Simulation summary

At the r²SCAN level, BeSiAsP (space group I212121) (remark: signs depend on the cell's orientation) shows a frequency-doubling coefficient d14 of 23.9 pm/V. According to r²SCAN, Tb3CuSnS7 (space group P63) (remark: signs depend on the cell's orientation) has a frequency-doubling coefficient d33 of -5.45 pm/V and a frequency-doubling coefficient d31 of -3.04 pm/V. At the r²SCAN level, C3H4AgN3 (space group Pna2_1, No. 33) (remark: signs depend on the cell's orientation) shows a frequency-doubling coefficient d31 of -1.20 pm/V, a frequency-doubling coefficient d32 of 0.70 pm/V and a frequency-doubling coefficient d33 of 0.19 pm/V. According to r²SCAN, CaN4SrTi2 (space group P4mm, No. 99) (remark: signs depend on the cell's orientation) has a frequency-doubling coefficient d31 of 4.08 pm/V and a frequency-doubling coefficient d33 of 0.81 pm/V. At the r²SCAN level, Ba5OP2S (space group Cmc2_1, No. 36) (remark: signs depend on the cell's orientation) shows a frequency-doubling coefficient d33 of 29.6 pm/V, a frequency-doubling coefficient d31 of -23.4 pm/V and a frequency-doubling coefficient d32 of 3.02 pm/V. According to r²SCAN, ordered Mg0.5Hg0.5Se (space group Pmn2_1, No. 31) (remark: signs depend on the cell's orientation) has a frequency-doubling coefficient d33 of 46.2 pm/V, a frequency-doubling coefficient d31 of -24.6 pm/V and a frequency-doubling coefficient d32 of -15.9 pm/V. At the r²SCAN level, PbZrO3 (space group P4mm) (remark: signs depend on the cell's orientation) shows a frequency-doubling coefficient d31 of -6.06 pm/V and a frequency-doubling coefficient d33 of -0.88 pm/V. According to r²SCAN, Li4Nb3O12Ta (space group R3, No. 146) (remark: signs depend on the cell's orientation) has a frequency-doubling coefficient d33 of -21.2 pm/V, a frequency-doubling coefficient d31 of -5.60 pm/V, a frequency-doubling coefficient d22 of 0.43 pm/V and a frequency-doubling coefficient d11 of -0.22 pm/V. At the r²SCAN level, K2Se3 (dipotassium triselenide) (space group Cmc2_1, No. 36) (remark: signs depend on the cell's orientation) shows a frequency-doubling coefficient d31 of -276 pm/V, a frequency-doubling coefficient d33 of -246 pm/V and a frequency-doubling coefficient d32 of -7.13 pm/V. At the r²SCAN level, W2MoTe6 (space group P-6m2) (remark: signs depend on the cell's orientation) shows a frequency-doubling coefficient d22 of -21.5 pm/V. At the r²SCAN level, InN4PZn2 (space group Pmn2_1, No. 31) (remark: signs depend on the cell's orientation) shows a frequency-doubling coefficient d33 of 7.86 pm/V, a frequency-doubling coefficient d31 of -4.43 pm/V and a frequency-doubling coefficient d32 of -1.20 pm/V. At the r²SCAN level, Cd2HgS2Se (space group Cmc2_1, No. 36) (remark: signs depend on the cell's orientation) shows a frequency-doubling coefficient d33 of -35.7 pm/V, a frequency-doubling coefficient d32 of 19.0 pm/V and a frequency-doubling coefficient d31 of 18.5 pm/V.